Calculated properties

## PbZrSiO5 (C2/c), N on O's site
r²SCAN, against HSE06's band edges results
classical barrier for nonradiative carrier capture: 1.85 eV